Simulation summary

NbB2 (P6/mmm, no. 191), vacancy-assisted Si migration, on Nb's site, paired with a vacancy of Nb by RPBE on r²SCAN geometries (remark: not checked against measurements; a structure wasn't relaxed in its final electronic state) → solute–vacancy binding enthalpy at 0 K (positive when the pair is bound) 0.37 eV
RhAl (Pm-3m, no. 221), vacancy-assisted Mg migration, on Rh's site, paired with a vacancy of Rh by optB86b-vdW on r²SCAN geometries (remark: not checked against measurements) → solute–vacancy binding enthalpy at 0 K (positive when the pair is bound) 0.20 eV
PtAl2 (Fm-3m), Na migration by the vacancy mechanism, on Al's site, paired with a vacancy of Al by r²SCAN (remark: not checked against measurements) → solute–vacancy binding enthalpy at 0 K (positive when the pair is bound) 0.33 eV
Ni2Al3 (P-3m1, no. 164), vacancy-assisted Be migration, on Al's site, paired with a vacancy of Al by RPBE on r²SCAN geometries (remark: not checked against measurements) → solute–vacancy binding enthalpy at 0 K (positive when the pair is bound) -0.07 eV
TiAlN2 (I4_1/amd, no. 141), Rh–vacancy pair moving on the N sublattice, an ordered alloy by PBEsol on r²SCAN geometries (remark: not checked against measurements) → solute–vacancy binding enthalpy at 0 K (positive when the pair is bound) 0.91 eV
NbN (P-6m2), Sb migration by the vacancy mechanism, on N's site, paired with a vacancy of N by r²SCAN (remark: not checked against measurements; a structure wasn't relaxed in its final electronic state) → solute–vacancy binding enthalpy at 0 K (positive when the pair is bound) 0.49 eV
WC (P-6m2, no. 187), vacancy-assisted Os migration, on W's site, paired with a vacancy of W by optB86b-vdW on r²SCAN geometries (remark: not checked against measurements) → solute–vacancy binding enthalpy at 0 K (positive when the pair is bound) 0.39 eV
TiSi2 (Cmcm), Ge migration by the vacancy mechanism, on Si's site, paired with a vacancy of Si, axes a < c < b by optB86b-vdW on r²SCAN geometries (remark: not checked against measurements) → solute–vacancy binding enthalpy at 0 K (positive when the pair is bound) 0.22 eV
NbAl3 (I4/mmm), Mg migration by the vacancy mechanism, on Al's site, paired with a vacancy of Al by RPBE on r²SCAN geometries (remark: not checked against measurements) → solute–vacancy binding enthalpy at 0 K (positive when the pair is bound) -0.05 eV
Mo2C (Pbcn), Cr migration by the vacancy mechanism, on Mo's site, paired with a vacancy of Mo, axes a < c < b by PBEsol on r²SCAN geometries (remark: not checked against measurements) → solute–vacancy binding enthalpy at 0 K (positive when the pair is bound) 0.14 eV
NiAl (Pm-3m, no. 221), vacancy-assisted Sc migration, on Ni's site, paired with a vacancy of Ni by PBEsol on r²SCAN geometries (remark: not checked against measurements) → solute–vacancy binding enthalpy at 0 K (positive when the pair is bound) 0.20 eV
IrSi (Pnma, no. 62), vacancy-assisted Zr migration, on Ir's site, paired with a vacancy of Ir, axes b < a < c by RPBE on r²SCAN geometries (remark: not checked against measurements; may not be converged with the cell's size) → solute–vacancy binding enthalpy at 0 K (positive when the pair is bound) 0.34 eV
VN (P-6m2, no. 187), vacancy-assisted Na migration, on V's site, paired with a vacancy of V by r²SCAN (remark: not checked against measurements; a structure wasn't relaxed in its final electronic state) → solute–vacancy binding enthalpy at 0 K (positive when the pair is bound) 0.49 eV
Ni3Si (Pm-3m, no. 221), vacancy-assisted Sn migration, starting from Sn on Ni's site and a vacancy of Ni, whose lowest pair has Sn moved to Si's site by r²SCAN (remark: not checked against measurements; the host rearranges differently round the pair and the lone vacancy) → solute–vacancy binding enthalpy at 0 K (positive when the pair is bound) 0.71 eV
ZrN (Fm-3m, no. 225), vacancy-assisted Ca migration, on Zr's site, paired with a vacancy of Zr by PBEsol on r²SCAN geometries (remark: not checked against measurements) → solute–vacancy binding enthalpy at 0 K (positive when the pair is bound) 0.03 eV
Ta2AlC (P6_3/mmc, no. 194), vacancy-assisted Zr migration, starting from Zr on Al's site and a vacancy of Al, whose lowest pair has Zr moved to Ta's site by RPBE on r²SCAN geometries (remark: not checked against measurements; the host rearranges differently round the pair and the lone vacancy) → solute–vacancy binding enthalpy at 0 K (positive when the pair is bound) 0.19 eV